Computed values

According to r2SCAN meta-GGA, Sn5Ge4Si (Cm) (+3% uniaxial strain along [010], other dimensions held) has an average distance from each atom to its closest neighbor of 2.566 Å, a minimum first-shell coordination distance d_min of Sn of 2.634 Å and a maximum first-shell bond length around tin of 2.849 Å. At the PET-OMAD-S (machine-learned potential) level, ordered In0.75Al0.25As (Cc) shows an average volume per atom of 27 Å^3/atom.